Calculated properties

With RPBE//r2SCAN+rVV10, we obtain for the ligand transfer F* + AlCl(CH3)2 → CH3* + AlFCl(CH3), which hands CH3 to a top Al atom (originally bonded to 2 O and 2 F; already with 2 CH3 in place of as many F) on α-Al₂O₃(0001) slab with a fluorinated surface holding 10.2 F per nm² (1.37 nm² cell) (remark: r2SCAN+rVV10 missed its lab check on barriers; a lower path may exist; the barrier may be largely the molecule's release from another site; the starting surface has a lower form) an activation energy E_a, referenced to the adsorbed state of 3.31 eV, a transition state energy with respect to the separated reactants of 2.75 eV and a reverse activation energy from the adsorbed products of 0.34 eV.
With rev-vdW-DF2//r2SCAN+rVV10, we obtain for the reaction WF5* → WF4* + F* (further dissociation; following WF6 → WF5* + F*; the grafted W is bonded to one Pt of the surface) on adsorbate-free Pt(111) (1.07 nm² cell) (remark: not checked against measurements; its electronic state is in doubt) an energy barrier of 0.90 eV and a reverse reaction barrier of 0.09 eV.
Calculations on the ligand transfer F* + SOCl2 → Cl* + SOFCl, which hands Cl to a top In atom (originally bonded to 3 O and 3 F) on F-terminated bixbyite In₂O₃(111) (3.4 F nm⁻²) (1.78 nm² cell) with RPBE//r2SCAN+rVV10 (remark: r2SCAN+rVV10 missed its lab check on barriers; a higher saddle may lie on the way; the barrier may be largely the molecule's release from another site; the reagent may bind far more strongly at the surface's O) yield an activation energy E_a, referenced to the adsorbed state of 1.15 eV.
With ωB97M-V//r2SCAN+rVV10, we obtain for the etch step (*Ge)2(*GeH)Ge(SH) + HF(g) → (*Ge)(*GeH)GeF(SH) + *GeH (HF breaking the Ge-Ge back bond) on Ge(100)-(2×1) with one SH and one H on each dimer, all SH on the same side of the dimer row (at a site where one Ge atom starts bonded to S at 2.26, Ge at 2.45, Ge at 2.46, Ge at 2.50 Å, 1.28 nm² cell) (remark: r2SCAN+rVV10 missed its lab check on barriers; a lower path may exist) an activation energy E_a, referenced to the adsorbed state of 2.14 eV, a transition state energy with respect to the separated reactants of 1.68 eV and an E_a,rev of 1.23 eV.
Calculations on the ligand transfer Cl* + Zn(CH3)2 → CH3* + ZnCl(CH3), which hands CH3 to a top Hf atom (originally bonded to 4 O and 3 Cl) on Cl-terminated (1̄11) surface of monoclinic HfO₂ with 9.2 Cl atoms per nm² (1.31 nm² cell) with rev-vdW-DF2//r2SCAN+rVV10 (remark: r2SCAN+rVV10 missed its lab check on barriers; includes the strain of a crowded layer) yield an activation energy E_a, referenced to the adsorbed state of 1.03 eV and a transition state energy with respect to the separated reactants of 0.72 eV.
Calculations on the etch step (*CH2)(*O)2SiF + HF(g) + NH3(g) → (*CH2)(*O)SiF2 + *OH + NH3(g) (HF breaking the Si-O back bond, with NH3 as the proton's relay; CH2 in place of one of the site's O neighbours) on (101)-oriented α-cristobalite SiO₂ with 4.9 single surface silanol groups per square nanometer (1.63 nm² cell) with rev-vdW-DF2//r2SCAN+rVV10 (remark: r2SCAN+rVV10 missed its lab check on barriers; a higher saddle may lie on the way; a proton is already shared or passed in the adsorbed state) yield a forward barrier from the adsorbed state of 1.43 eV.
Calculations on the ligand transfer Cl* + Si(CH3)3(NMe2) → NMe2* + SiCl(CH3)3, which hands NMe2 to a top Cu atom (originally bonded to 3 Cl) on CuCl surface with (110) orientation (1.60 nm² cell) with rev-vdW-DF2//r2SCAN+rVV10 (remark: r2SCAN+rVV10 missed its lab check on barriers; the whole slab distorted, so it may not be the real surface) yield an activation energy E_a, referenced to the adsorbed state of 1.92 eV, a transition state energy with respect to the separated reactants of 1.14 eV and a reverse activation energy from the adsorbed products of 0.90 eV.
Calculations on the etch step (*N)2(*NH)SiF + HF(g) → (*N)2SiF2···*NH2 (HF adding across the Si-N back bond (to *NH); biaxially strained by +2%) on β-Si₃N₄(0001) surface with 6.0 NH₂ groups and 6.0 NH groups per nm² (1.56 nm² cell) with r2SCAN+rVV10 (remark: this method missed its lab check on barriers; a higher saddle may lie on the way) yield a forward barrier from the adsorbed state of 1.30 eV.